Computed values

According to HSE06 hybrid DFT, orthorhombic Li₇Ge₂ [Cmmm, no. 65] (r2SCAN-relaxed structure, c < a < b) has a ballistic conductance per unit area across the (001) plane of 0.217 ×10¹⁵ S/m², a ballistic conductance per unit area across the (100) plane of 0.131 ×10¹⁵ S/m², a ballistic conductance per unit area across the (010) plane of 0.0615 ×10¹⁵ S/m², a ballistic conductance per unit area across the (110) plane of 0.114 ×10¹⁵ S/m², a ballistic conductance per unit area across the (101) plane of 0.207 ×10¹⁵ S/m² and a ballistic conductance per unit area across the (011) plane of 0.209 ×10¹⁵ S/m².

At the HSE06 hybrid DFT level, YMo6Se8 [R-3] (r2SCAN structure) shows a ballistic conductance per unit area across the (0001) plane of 0.226 ×10¹⁵ S/m², a ballistic conductance per unit area across the (10-10) plane of 0.0973 ×10¹⁵ S/m², a ballistic conductance per unit area across the (11-20) plane of 0.0983 ×10¹⁵ S/m² and a ballistic conductance per unit area across the (10-11) plane of 0.149 ×10¹⁵ S/m².